DFT results

compound & case & functional & remark & average reaction energy from zero to this coverage [eV] & incremental reaction energy, averaged from 3.0 per nm² up to this coverage [eV] \\
\hline
initially bare GaN(10-10), after replacing 4.1 N per nm² by 3 F each & reaction N(surface) + 3 HF(g) → 3 F(surface) + NH3(g), 0.99 nm² cell & r2SCAN+rVV10 & not checked against measurements & -3.67 & -3.27 \\